{"formula": "short-circuited Ru(0001)/Hf0.5Zr0.5O2(111)/Ru(0001) capacitor with a polar Pca2_1 film", "case": "6 cation planes thick, ordered alloy, hcp Ru strained to fit the film, abrupt single-domain model, polarization counted from cubic fluorite, with Zr in place of all the outermost cations at its top interface, polarized away from the top interface, at the interface that the polarization points away from", "xc": "r2SCAN+rVV10", "remark": "not checked against measurements", "number of contacts per unit area between film O and electrode Ru atoms [per nm²]": 11.0, "d_min(O_film–Ru_electrode) [Å]": 1.98, "average length of interfacial contacts between O atoms of the film and Ru atoms of the electrode [Å]": 2.18, "number of contacts per unit area between film Zr and electrode Ru atoms [per nm²]": 33.1, "d_min(Zr_film–Ru_electrode) [Å]": 2.97, "average length of interfacial contacts between Zr atoms of the film and Ru atoms of the electrode [Å]": 3.45}
{"formula": "a shorted capacitor of polar (Pca21) ZrO2 (111) between Ru(0001) electrodes", "case": "10 cation planes thick, hcp Ru strained to fit the film, abrupt single-domain model, polarization counted from cubic fluorite, at the interface that the polarization points away from", "xc": "r2SCAN+rVV10", "remark": "not checked against measurements", "number of contacts per unit area between film O and electrode Ru atoms [per nm²]": 10.9, "d_min(O_film–Ru_electrode) [Å]": 1.98, "average length of interfacial contacts between O atoms of the film and Ru atoms of the electrode [Å]": 2.18, "number of contacts per unit area between film Zr and electrode Ru atoms [per nm²]": 32.8, "d_min(Zr_film–Ru_electrode) [Å]": 2.95, "average length of interfacial contacts between Zr atoms of the film and Ru atoms of the electrode [Å]": 3.44}